We ran r²SCAN+U on monoclinic NaFe(SO4)F·2H2O(001) (space group P21/m) (O-terminated, with O and 2 H beneath) and found that its vertical relaxation of surface oxygen (negative towards the centre of the slab) is -0.16 Å.
We ran r²SCAN+U on the (100) surface of GdVO3 (space group Pnma) (ending in 2 O over Gd) and found that its vertical relaxation of surface oxygen (negative towards the centre of the slab) is -0.21 Å.
When hexagonal Ca2PdAl3(10-11) (space group P63/mmc) (terminated by a half-occupied layer of Pd, with Al beneath) is calculated with DFT (r2SCAN), the vertical relaxation of surface palladium (negative towards the centre of the slab) is -0.50 Å.
We ran DFT (r2SCAN) on tetragonal PuOF(101) (space group P4/nmm) (OF-terminated, with Pu beneath) and found that its vertical relaxation of surface fluorine (negative towards the centre of the slab) is -0.12 Å and its vertical relaxation of surface oxygen (negative towards the centre of the slab) is -0.04 Å.
When the (001) surface of CaGe (space group Cmcm) (ending in half a plane of CaGe over CaGe) is calculated with DFT (r2SCAN), the vertical relaxation of surface calcium (negative towards the centre of the slab) is 0.00 Å and the vertical relaxation of surface germanium (negative towards the centre of the slab) is -0.01 Å.
We ran DFT (r2SCAN) on the (103) surface of SrRh2P2 (space group I4/mmm) (ending in Rh over P) and found that its vertical relaxation of surface rhodium (negative towards the centre of the slab) is -0.36 Å.
We ran DFT (r2SCAN) on rhombohedral BaNb2V2O11(0001) (space group R-3m) (terminated by a half-occupied layer of Ba, with O beneath) and found that its vertical relaxation of surface barium (negative towards the centre of the slab) is -0.31 Å.
We ran r²SCAN+rVV10 on triclinic C10H9AgF3N3O3S(1-12) (space group P-1) (terminated by 2 F, with H (out of 4 H), H, C (out of CONH), C (out of C4ON), CF, ON (out of CONS), a half-occupied layer of C4H6, CS (out of CONS), C, C3ON (out of C4ON), ONH (out of CONH), Ag, 3 H (out of 4 H) and 2 F beneath) and found that its vertical relaxation of surface fluorine (negative towards the centre of the slab) is 0.09 Å.
We ran DFT (r2SCAN) on tetragonal TaV2O6(100) (space group P42/mnm) (terminated by 3 O, with TaV2 beneath) and found that its vertical relaxation of surface oxygen (negative towards the centre of the slab) is 0.06 Å.
We ran DFT (r2SCAN) on the (112) surface of CrFe2Rh (space group I4/mmm) (ending in CrFe2Rh over CrFe2Rh) and found that its vertical relaxation of surface chromium (negative towards the centre of the slab) is 0.04 Å, its vertical relaxation of surface rhodium (negative towards the centre of the slab) is -0.06 Å and its vertical relaxation of surface iron (negative towards the centre of the slab) is -0.02 Å.
When hexagonal MoN(10-10) (space group P63/mmc) (N-terminated, with 2 Mo beneath) is calculated with DFT (r2SCAN), the vertical relaxation of surface nitrogen (negative towards the centre of the slab) is -0.12 Å.
When hexagonal YNiAl(10-10) (space group P-62m) (Y-terminated, with Ni beneath) is calculated with DFT (r2SCAN), the vertical relaxation of surface yttrium (negative towards the centre of the slab) is -0.17 Å.